Calculated properties

| Crystal | Symmetry | System | Theory | E_vac − E_VBM [eV] |
|---|---|---|---|---|
| Hf2 Se8 Ti1 Zr1 | C2/m | 2D form, 1L | rev-vdW-DF2 | 5.6 |